First-principles data

PBEsol at r2SCAN's lattice gives the germanium–oxygen complex (Ge(Zr)–O(i)) in baddeleyite (zirconium dioxide) (defect charge +1, C1 point symmetry) a bond length O-O (at the defect) of 1.348 Å.